{"compound": "isolated neutral Ag–Cd atom pair", "system": "state: lowest found, energy reference: free atoms", "method": "scalar-relativistic MP2", "remark": "not checked against measurements", "interaction energy (1.6 Å apart) [eV]": 19.22, "interaction energy (1.8 Å apart) [eV]": 7.403, "interaction energy (2 Å apart) [eV]": 2.472, "interaction energy (2.2 Å apart) [eV]": 0.491, "interaction energy (2.4 Å apart) [eV]": -0.221, "interaction energy (2.6 Å apart) [eV]": -0.400}
{"compound": "Ca-doped polar orthorhombic HfO2 (Pca2₁) with Ca on 9.38% of cation sites and charge-compensating vacancies on 4.69% of O sites", "system": "fully relaxed, single Hf29Ca3O61 SQS", "method": "r²SCAN+rVV10", "remark": "the polar phase is strongly distorted; a more distorted form of the stress-free polar phase is lower", "density [g/cm³]": 9.713, "effective polar phonon frequency [cm-1]": 267}
{"compound": "non-crystalline InGaZnO4 formed by cooling at 270 kelvin per picosecond", "system": "In atom (bonded to 6 O at 2.13 to 2.35 Å), pristine, quenched model 5", "method": "r2SCAN", "remark": "such values missed their lab check, which had only other elements; a learned potential made the glass; the sign means little, as η is near 1", "quadrupole coupling C_Q of ¹¹⁵In [MHz]": -94, "field-gradient asymmetry η": 0.99}
{"compound": "amorphous 3:1:2 indium-gallium-zinc oxide", "system": "O atom (of those within 4 Å) whose 1s level changes most at an O vacancy (charge 0)", "method": "HSE06 ΔSCF on r²SCAN geometries", "remark": "not checked against measurements; a learned potential made the glass; some sites may ionize in a larger cell; some sites include a lasting rearrangement of the glass", "core-level O 1s binding-energy shift (relative to its element's mean in the defect-free film, mean over 18 sites) [eV]": -0.05, "core-level O 1s binding-energy shift (relative to its element's mean in the defect-free film, lowest of 18 sites) [eV]": -0.56, "core-level O 1s binding-energy shift (relative to its element's mean in the defect-free film, highest of 18 sites) [eV]": 0.60, "scatter (1σ) of the core-level O 1s binding-energy shift (over 18 sites) [eV]": 0.35, "core-level O 1s binding-energy shift (relative to its element's mean in the defect-free film, mean over the 3 sites where it's bonded to 3 In and 1 Zn) [eV]": -0.31, "core-level O 1s binding-energy shift (relative to its element's mean in the defect-free film, mean over the 3 sites where it's bonded to 1 In, 1 Ga and 2 Zn) [eV]": 0.06}
{"compound": "the gas-phase oxidative addition PtCl2(CO) + CH4 → PtH(CH3)Cl2(CO)", "method": "PBE0-D3(BJ)//ωB97X-D3(BJ)", "remark": "the same calculation in ωB97M-V missed its lab check on transition metals' reaction enthalpies; a species has a lower, rearranged form", "reaction enthalpy at 298 K [kJ/mol]": 40.4}
{"compound": "β-Si3N4(0001) with surface group densities of 6.0 nm⁻² for OH and 6.0 nm⁻² for NH", "system": "etch step (*N)2(*NH)Si(OH) + HF(g) + HF(g) → (*N)2(*NH)SiF + HF(g) + H2O(g) (HF replacing OH, with a second HF as the proton's relay), supercell cross-section 1.50 nm²", "method": "r²SCAN+rVV10", "remark": "one edge is a state of the slab's back; the surface is metastable, as it has a lower form", "highest occupied level of the slab (before the step, relative to vacuum) [eV]": -6.62, "lowest unoccupied level of the slab (before the step, relative to vacuum) [eV]": -2.00, "highest occupied level of the slab (after the step, with any gaseous product gone, relative to vacuum) [eV]": -6.57, "lowest unoccupied level of the slab (after the step, with any gaseous product gone, relative to vacuum) [eV]": -1.95}
{"compound": "clean TiN(100) surface", "system": "bis(cyclopentadienyl)dimethylhafnium adsorbed, simulation cell cross-section 1.16 nm²", "method": "transition-state theory on r²SCAN+rVV10", "remark": "not checked against measurements", "Arrhenius activation energy of molecular desorption (250 °C) [eV]": 0.90, "log10 of the prefactor of molecular desorption in s⁻¹ (250 °C)": 18.1, "log10 of the rate constant of molecular desorption in s⁻¹ (150 °C)": 7.4, "log10 of the rate constant of molecular desorption in s⁻¹ (250 °C)": 9.5, "log10 of the rate constant of molecular desorption in s⁻¹ (350 °C)": 10.8, "log10 of the rate constant of molecular desorption in s⁻¹ (450 °C)": 11.8}
{"compound": "Σ65 (810)[001] symmetric tilt grain boundary in fcc Ir", "method": "RPBE", "remark": "not checked against measurements", "work of separation [J/m²]": 3.75}
{"compound": "ZrReSi", "space_group": "P-62m, No. 189", "system": "r2SCAN-optimized geometry", "method": "r²SCAN with spin–orbit coupling + Boltzmann transport with a constant mean free path", "remark": "not checked against measurements", "transverse orbital magnetoresistance Δρ/ρ (averaged over three axes, with field times mean free path at 100 T nm) [%]": 1.9, "transverse orbital magnetoresistance Δρ/ρ (averaged over three axes, with field times mean free path at 1000 T nm) [%]": 49, "longitudinal orbital magnetoresistance Δρ/ρ (averaged over three axes, with field times mean free path at 100 T nm) [%]": 0.90, "longitudinal orbital magnetoresistance Δρ/ρ (averaged over three axes, with field times mean free path at 1000 T nm) [%]": 15}
{"compound": "α-Al2O3", "space_group": "R-3c", "system": "H on O's site, charge -1, H relaxed off the site, like an interstitial beside a vacancy, no free-carrier scattering, 1e20 defects/cm³, averaged over directions", "method": "HSE06 (partly with r²SCAN force constants) + T-matrix and Boltzmann transport", "remark": "the same calculation in r2SCAN missed its lab check on dopants that give free carriers; the defect's scattering is probably a little low", "lattice thermal conductivity at 300 K (free paths limited by boundaries to 20 nm) [W/(m K)]": 10.7, "lattice thermal conductivity at 300 K (free paths limited by boundaries to 100 nm) [W/(m K)]": 16.5, "lattice thermal conductivity at 300 K (free paths limited by boundaries to 1000 nm) [W/(m K)]": 23.7}
{"compound": "bare Mo(110)", "system": "reaction MoCl5 → MoCl4* + Cl* at a full inhibitor layer of aniline (bound by aniline → C6H6N* + ½ H2; 2.6 per nm²), 1.54 nm² cell", "method": "r²SCAN+rVV10", "remark": "not checked against measurements; the inhibitors move aside, over an unknown barrier", "reaction energy (from the separated reactants to the adsorbed products) [eV]": -1.97}
{"compound": "clean W(110)", "system": "phenol adsorbed, simulation cell cross-section 1.13 nm²", "method": "transition-state theory on rev-vdW-DF2//r²SCAN+rVV10", "remark": "this method missed its lab check on desorption", "Arrhenius activation energy of molecular desorption (250 °C) [eV]": 2.71, "log10 of the rate constant of molecular desorption in s⁻¹ (150 °C)": -13.3, "log10 of the rate constant of molecular desorption in s⁻¹ (250 °C)": -7.1, "log10 of the rate constant of molecular desorption in s⁻¹ (350 °C)": -3.0, "log10 of the rate constant of molecular desorption in s⁻¹ (450 °C)": 0.0}
{"compound": "YAl3N4", "space_group": "Cm, No. 8", "system": "Y-site La, ordered alloy, elemental reference states for all atomic chemical potentials", "method": "rev-vdW-DF2 with HSE06 band edges", "remark": "not checked against measurements", "formation energy with Fermi level in mid gap [eV]": 1.80, "most stable charge with Fermi level in mid gap [e]": 0.00}
{"compound": "Li2AgAl", "space_group": "F-43m, No. 216", "method": "r²SCAN with spin–orbit coupling + Boltzmann transport", "remark": "the same calculation in r2SCAN missed its lab check", "electron mean free path at 295 K, as ρλ over the phonon-limited resistivity [nm]": 13.3, "current-weighted electron mean free path at 295 K [nm]": 13.9}
{"compound": "NiAl", "space_group": "Pm-3m, No. 221", "system": "free-standing (100) slab, 1.29 nm thick,, 9-atomic-layer slab, Al termination on both surfaces, ordered O overlayer adsorbed on the upper one at a coverage of 6.1 atoms/nm², 300 K, current ∥ [011]", "method": "r2SCAN", "remark": "not checked against measurements", "ballistic conductance per width (Fermi level shifted by -0.2 eV) [G₀/nm]": 13.6, "ballistic conductance per width (Fermi level shifted by -0.1 eV) [G₀/nm]": 13.9, "ballistic conductance per width (Fermi level shifted by +0.1 eV) [G₀/nm]": 14.0, "ballistic conductance per width (Fermi level shifted by +0.2 eV) [G₀/nm]": 14.6}
{"compound": "the gas-phase dissociative electron attachment e⁻ + RhBr(CO) → Rh(CO)⁻ + Br", "method": "ωB97M-V//ωB97X-D3(BJ)", "remark": "not checked against measurements; unsure, as CCSD(T) disagrees", "thermochemical threshold energy at 0 K [eV]": 1.84}
{"compound": "gas-phase dissociative ionization e⁻ + SnH2(OMe) → SnH(OMe)⁺ + H + 2 e⁻", "method": "CCSD(T)//ωB97X-D3(BJ)", "remark": "not checked against measurements", "thermochemical threshold energy at 0 K [eV]": 10.09}
{"compound": "O substituting for one Si atom at a depth of 0.4 Å in Si-terminated TaSi2(10-12)", "system": "O shifts off the site during geometry optimization", "method": "r²SCAN+rVV10 on rescaled rev-vdW-DF2 geometries", "remark": "the same calculation in rev-vdW-DF2 missed its lab check on pure metals", "substitution energy (O taken from gaseous H2O minus H2, Si returned to solid Si) [eV]": -0.67, "segregation energy (from the like site 4.2 Å deep, negative if this site is favored) [eV]": -3.37}
{"compound": "reaction Al(CH3)3* → Al(CH3)2* + CH3* on Al-terminated RuAl(100) precovered with 6.5 CH3 per nm²", "system": "cell cross-section 1.07 nm^2", "method": "harmonic transition-state theory on RPBE//rev-vdW-DF2", "remark": "the layer rearranges into a higher form than its reference, and a lower one may exist; only an estimate, as no saddle converged; may be too fast, as any rise to the separated fragments isn't counted", "log10 of the reaction probability per collision from the gas (300 °C, if the layer doesn't block it)": -31.2}
{"compound": "CH3 adsorbed on bare Ru(0001)", "system": "coverage 0.99 per nm², intact", "method": "rev-vdW-DF2", "shortest bond from adsorbate C to surface Ru [Å]": 2.28}
{"compound": "short-circuited TiN(111)/Zn0.67Mg0.33O(0001)/TiN(111) capacitor with a wurtzite film and Ti-terminated electrodes", "system": "8-cation-layer film, minority cations ordered in zigzag chains, rocksalt TiN electrodes strained to the film lattice, monodomain", "method": "RPBE on r²SCAN+rVV10 geometries", "remark": "the same calculation in r2SCAN+rVV10 missed its lab check; the electrode is strained by up to 6.1%; an interface reacted; carriers spilled into the film in r2SCAN+rVV10, so barriers and fields reflect a pinned band edge, not the interface; includes any change in the interface's bonding", "change in the electron barrier on polarization switching (pointing away from the electrode minus toward it) [eV]": -1.40}
{"compound": "HfZrO4", "space_group": "Pc, No. 7", "system": "defect pair of a native O interstitial and Hf-site Si, polar orthorhombic phase, alternating Hf and Zr (001) layers, charge state 0, C1 symmetry", "method": "RPBE at r²SCAN's lattice", "remark": "the structure may be metastable in r2SCAN", "bond length O-O (at the defect) [Å]": 1.444, "mean distance from Si to 3 O neighbours (for the defect's Si) [Å]": 1.783}
{"compound": "isolated Mo atom on substrate-free 1T-SnS2 single layer with a cross-layer S vacancy pair on nearest-neighbour top and bottom sites", "system": "at the relaxed adatom position", "method": "r²SCAN+rVV10", "remark": "this method missed its lab check", "distance from the sheet's mid-plane [Å]": 1.19}
{"compound": "diffusion of the interstitial H along the Σ5 (310)[001] symmetric tilt grain boundary in CsCl-type IrAl", "method": "r2SCAN", "remark": "not checked against measurements", "migration barrier (along [001]) [eV]": 0.39, "migration barrier (along [1-30]) [eV]": 1.10, "migration barrier in the easiest direction minus the bulk's [eV]": -0.18, "migration barrier in the easiest direction minus the bulk's, plus the segregation energy [eV]": -1.79}